First-principles data

## TaMoS3Se (P3m1)
rev-vdW-DF2 results
lattice constant a: 3.276 Å
lattice constant c: 12.44 Å

## C3Ge2Si6Sn (#8)
DFT-PBE results
lattice constant a: 6.252 Å
lattice constant b: 10.83 Å
lattice constant c: 6.330 Å
density: 3.844 g/cm³
mean distance to the nearest neighbour: 2.067 Å
β of the conventional cell: 109.2 °

## SeTeZn2 (#156), Ag dopant on a Zn site (next to 3 Se and 1 Te), substituted fraction x = 1/18
DFT-PBEsol results
lattice constant a: 4.123 Å
lattice constant c: 6.854 Å
mean distance from the doped site to its 4 nearest neighbours: 2.627 Å
change in volume per atom: 0.327 %

## Co7Cu3 (#38), Ni dopant on a Co site (site 6 of 7), dopant: Ni, 14.3%
DFT-PBEsol results
lattice constant a: 4.020 Å
lattice constant b: 2.456 Å
lattice constant c: 21.57 Å
mean distance from the doped site to its 12 nearest neighbours: 2.478 Å
change in volume per atom: 0.023 %

## SnGeSi (P-3m1), P substituting for Si, 12.5% P
DFT-PBEsol results
lattice constant a: 4.168 Å
lattice constant c: 10.12 Å
mean distance from the doped site to its 4 nearest neighbours: 2.465 Å
change in volume per atom: -0.202 %

## Mo4S7Te (#6)
PBE+D3(BJ) results
lattice constant a: 5.504 Å
lattice constant b: 3.190 Å
lattice constant c: 12.41 Å
β of the conventional cell: 90.06 °

## Ge3Sn (#164), Mn dopant on a Sn site, substituted fraction x = 1/8
DFT-PBEsol results
lattice constant a: 4.112 Å
lattice constant c: 13.77 Å
mean distance from the doped site to its 4 nearest neighbours: 2.453 Å
change in volume per atom: -1.998 %

## Hf2ZrCN2 (P3m1), Cl substituting for C, 1 in 4
DFT-PBEsol results
lattice constant a: 3.255 Å
lattice constant c: 7.948 Å
mean distance from the doped site to its 6 nearest neighbours: 2.479 Å
change in volume per atom: 2.879 %